[r2SCAN] tetragonal As₂O₅, at 600 K: median mean free path of heat-carrying phonons = 6.8 nm, median speed of heat-carrying phonons = 2.9 km/s, median τ of heat-carrying phonons = 2.3 ps
[r2SCAN+U] Mg₁₄NiCoO₁₆ in Pmmm, at 600 K: median mean free path of heat-carrying phonons = 86 nm, median speed of heat-carrying phonons = 5.7 km/s, median τ of heat-carrying phonons = 16 ps
[r2SCAN] Sr₃MoO₆ in R3̄, at 300 K: median mean free path of heat-carrying phonons = 68 nm, median speed of heat-carrying phonons = 2.7 km/s, median τ of heat-carrying phonons = 22 ps
[r2SCAN+U] CrMoSiO₆ in P4₂nm, at 600 K: median mean free path of heat-carrying phonons = 43 nm, median speed of heat-carrying phonons = 4.7 km/s, median τ of heat-carrying phonons = 8.6 ps
[r2SCAN+rVV10] ThSnI₆ in P3̄1c, at 300 K: median mean free path of heat-carrying phonons = 5.4 nm, median speed of heat-carrying phonons = 0.99 km/s, median τ of heat-carrying phonons = 6.3 ps
[r2SCAN+rVV10] AgCuCdGeSe4 in I-4, at 300 K: median mean free path of heat-carrying phonons = 19 nm, median speed of heat-carrying phonons = 1.7 km/s, median τ of heat-carrying phonons = 11 ps
[r2SCAN] LiPN2 in I-42d, at 300 K: median mean free path of heat-carrying phonons = 66 nm, median speed of heat-carrying phonons = 5.9 km/s, median τ of heat-carrying phonons = 11 ps
[r2SCAN] Lu₂O₃ in R3̄c, at 600 K: median mean free path of heat-carrying phonons = 60 nm, median speed of heat-carrying phonons = 2.6 km/s, median τ of heat-carrying phonons = 19 ps
[r2SCAN] CaMg₅S₆ in C2/m, at 300 K: median mean free path of heat-carrying phonons = 22 nm, median speed of heat-carrying phonons = 3.8 km/s, median τ of heat-carrying phonons = 4.8 ps
[r2SCAN+U] LiU₃O₈ in Amm2, at 600 K: median mean free path of heat-carrying phonons = 11 nm, median speed of heat-carrying phonons = 2.8 km/s, median τ of heat-carrying phonons = 3.3 ps
[r2SCAN] podlesnoite (BaCa₂(CO₃)₂F₂), at 600 K: median mean free path of heat-carrying phonons = 4.6 nm, median speed of heat-carrying phonons = 2.7 km/s, median τ of heat-carrying phonons = 1.8 ps
[r2SCAN+U] Y₂CoPdO₆ in P2₁/c, at 300 K: median mean free path of heat-carrying phonons = 33 nm, median speed of heat-carrying phonons = 3.1 km/s, median τ of heat-carrying phonons = 8.5 ps